Simulation summary

| Formula | Symmetry | Method | Remark | WRh2–VRh2 mixing energy (I4/mmm endmembers as reference) [meV per atom] |
|---|---|---|---|---|
| Rh8V3W | #12 | HSE06 | doubtful: it includes the strain energy of another functional's geometry | -1.652 |